Simulation summary

Crystal & Symmetry & Functional & Remark & Formation energy [eV per atom] \\
\hline
monoclinic MgCr$_2$Cl$_6$ & C2/m & r2SCAN meta-GGA & doubtful: it includes the strain energy of another functional's geometry & -1.63 \\